Calculated properties

r2SCAN + harmonic transition-state theory predicts that V_O near an interface of HfO2/SiO2/Si(110) (4.8 Å into the amorphous HfO2 from interface 2, the first interface of SiO2 with HfO2, total charge +1, reaction: H in the O vacancy → the vacancy + H on a nearby anion) (remark: one path at one site in one model; the products have a lower arrangement; only H's modes are counted; no tunnelling; not checked against measurements) has a kinetic isotope effect on the reverse rate, hydrogen over deuterium (at 125 °C) of 2.6 and a kinetic isotope effect on the reverse rate, hydrogen over deuterium (at 400 °C) of 1.8.

r2SCAN+rVV10 + harmonic transition-state theory predicts that an O vacancy near the interface of amorphous Al2O3 on monolayer MoS2 (6.2 Å into the amorphous Al2O3 from interface 1, total charge 0, reaction: the O vacancy + H2 → 2 H on its cations) (remark: one path at one site in one model; may include a change elsewhere in the stack; the H2 is bound to the site; more than one step, with one saddle converged; only H's modes are counted; no tunnelling; not checked against measurements) has a kinetic isotope effect on the reverse rate, hydrogen over deuterium (at 125 °C) of 1.4 and a kinetic isotope effect on the reverse rate, hydrogen over deuterium (at 400 °C) of 1.4.

r2SCAN + harmonic transition-state theory predicts that an O vacancy near the interface of SiO2 on Si0.5Ge0.5(001) strained to Si (5.7 Å into the amorphous SiO2 from interface 1, total charge 0, reaction: Si-Si + HF → Si-F + H-Si) (remark: one path at one site in one model; only H's modes are counted; no tunnelling; not checked against measurements) has a kinetic isotope effect on the reverse rate, hydrogen over deuterium (at 125 °C) of 2.7 and a kinetic isotope effect on the reverse rate, hydrogen over deuterium (at 400 °C) of 1.9.